Simulation summary

Heusler Co$_{2}$FeGe in Fm$\bar{3}$m, no. 225, Cr replacing Co, 1/16 substitution by PBEsol+DMFT -> maximum PM-phase persistent d-shell moment 2.582 μ_B, largest instantaneous d-shell moment m$_{inst}$ 2.767 μ_B
HfSc$_{2}$Ca$_{3}$As$_{6}$ in C2/m, no. 12 by DFT (PBEsol) -> density of states within about 0.4 eV of the Fermi energy 0.435 states/eV per atom, G$_{VRH}$ 33.26 GPa, polycrystalline Young's modulus (Hill) 86.07 GPa, ν$_{VRH}$ 0.294, aggregate compressional wave velocity V$_{P}$ 4.688 km/s, polycrystalline transverse sound velocity 2.533 km/s
D03 GaFe$_{3}$, Pb replacing Ga, 1/8 substitution by DFT (PBEsol) -> density of states within about 0.4 eV of the Fermi energy 0.955 states/eV per atom, spin polarisation in the vicinity of the Fermi level -27.32 %, largest local magnetic moment (spin contribution) 2.474 μ_B
Co$_{3}$RbO$_{6}$ in C2/m, no. 12 by DFT (PBEsol) -> net magnetization 0.2 μ_B/atom
Cr$_{2}$MgTe$_{4}$ in Fd$\bar{3}$m, no. 227, neutral Cu in an interstitial position, 28-site supercell, all Δμ = 0 relative to the elemental phases by DFT (PBEsol) -> energy of formation 0.7 eV
stannite SnCdCu$_{2}$Se$_{4}$, Ge replacing Sn, 1/4 substitution by r2SCAN meta-GGA -> unit-cell edge length a 5.836 Å, cell parameter along the c axis 11.37 Å, ⟨d⟩ from the doped site to its 4 NNs 2.426 Å, ΔV/V (per-atom volumes) -1.492 %
In3NPSb in Cm by DFT (PBEsol) -> density of states within about 0.4 eV of the Fermi energy 0.190 states/eV per atom
Ru$_{2}$ZrSi$_{2}$ in I4/mmm, no. 139 by HISS -> incompressibility 222 GPa